First-principles data

1. hexagonal C1 W1 (P-6m2, #187), WC-type structure, in shear on (11-22) along [11-2-3], other stresses relaxed: r2SCAN ρv² of the slowest elastic wave under 24.5% shear strain 72.1 GPa
2. NbAl3 (I4/mmm), D022 structure, in shear on (001) along [110], other stresses relaxed: r2SCAN ρv² of the slowest elastic wave under 14% shear strain 50.3 GPa, ρv² of the slowest elastic wave under 17.5% shear strain 39.6 GPa
3. cubic Ru1 Si1 (Pm-3m, #221), in tension along [211], other stresses relaxed: r2SCAN (remark: past the first instability in r2SCAN) ρv² of the slowest elastic wave at 7.5% elongation 63.8 GPa, ρv² of the slowest elastic wave at 10% elongation 50.0 GPa, ρv² of the slowest elastic wave at 15% elongation 23.5 GPa